We ran r2SCAN+U on Sr2MnTiO5 (Ima2) and found that its electron density of states mass is 1.9 m_e, its effective density of conduction states at 300 K is 6.3e+19 per cm³, its distance to the next conduction band of its spin is 0.76 eV, its hole mass is 7.1 m_e, its hole density of states mass is 8.7 m_e and its effective density of valence states at 300 K is 6.4e+20 per cm³. We ran r2SCAN on sodium beryllium tin arsenide (Na2BeSnAs2) (P3m1, no. 156) and found that its electron density of states mass is 0.90 m_e, its effective density of conduction states at 300 K is 2.1e+19 per cm³, its distance to the next conduction band is 1.06 eV, its hole mass is 0.48 m_e, its hole density of states mass is 1.8 m_e and its effective density of valence states at 300 K is 6.2e+19 per cm³. When potassium protactinium arsenide (KPaAs2) (R-3m, no. 166) is calculated with r2SCAN+rVV10, the electron density of states mass is 14 m_e, the effective density of conduction states at 300 K is 1.3e+21 per cm³, the distance to the next conduction band is 0.09 eV, the hole mass is 1.8 m_e, the hole density of states mass is 11 m_e and the effective density of valence states at 300 K is 9.3e+20 per cm³. We ran r2SCAN+U on BaMn3(P2O7)2 (P21/c) and found that its electron density of states mass is 0.31 m_e, its effective density of conduction states at 300 K is 4.2e+18 per cm³, its distance to the next conduction band of its spin is 0.89 eV, its distance to the conduction bottom of the other spin is 0.21 eV, its hole mass is 10 m_e and its hole density of states mass is 6.4 m_e.